Calculated properties

monoclinic Pb8Tb18MnI18 (lead terbium manganese iodide) [Cm] by r²SCAN+rVV10 (remark: 4f moments left out) → largest atomic moment 4.04 μB, magnetisation 0.00 T, lead of parallel spins over the best other order -8 meV per magnetic atom
triclinic Sr16CuCo7Mo8O48 [P-1] by r²SCAN+U → largest atomic moment 2.61 μB, magnetisation 0.02 T, lead of parallel spins over the best other order -8 meV per magnetic atom
Sc2MgN [R-3m] by r2SCAN (remark: the magnetic order is undecided) → largest atomic moment 0.37 μB, magnetisation 0.00 T, size of the spin polarisation at Fermi level 0.00 %, lead of parallel spins over the best other order -1 meV per magnetic atom
cubic RhGe (rhodium germanide) [Pm-3m] by r2SCAN → largest atomic moment 0.35 μB, magnetisation 0.16 T, size of the spin polarisation at Fermi level 47 %, lead of parallel spins over the best other order 5.2 meV per magnetic atom